## regular Si atom (as a self-trapping site) near the interface of SiO2 on Si3N4, at a depth of 2.4 Å in amorphous Si3N4 from interface 1, 4-fold coordinated by N
DFT-HSE06 results
remark: one site in one model; shallow levels aren't counted
q(EF = E_VBM), a-Si3N4: 0.00 e
defect charge state with the Fermi level at the conduction band edge of amorphous Si3N4: -2 e

## N vacancy near the amorphous Al2O3/amorphous Si3N4 interface, at a depth of 4.1 Å in amorphous Si3N4 from interface 2, 2-fold coordinated by Si
HISS results
remark: one site in one model; shallow levels aren't counted; its rebonding leaves an atom further out short of a bond
q(EF = E_VBM), a-Si3N4: 3 e
defect charge state with the Fermi level at the conduction band edge of amorphous Si3N4: -1 e